Computed values

Formula & System & Functional & Remark & Local s spin magnetization inside the PAW sphere [electrons] & p component of the local spin magnetization in the PAW sphere [electrons] & l = 2 spin population in the atom's PAW augmentation sphere [electrons] \\
\hline
low-density non-crystalline InGaZnO₄ (mass density 5.53 g/cm³) & Ga atom (neighbours O at 1.81, 1.84, 1.87 and 1.90 Å; nearest metal Zn at 3.18 Å; 4.14 Å from the defect) at an O vacancy holding one H (charge 0; as H on metal; the missing O was bonded to 4 In; nearest metals In at 2.2 Å, In at 2.3 Å, In at 2.6 Å, In at 2.7 Å and Ga at 3.6 Å) & LAK on r²SCAN geometries & a learned potential made the glass; this form is never the stable one in HSE06 & 0.004 & 0.004 & 0.001 \\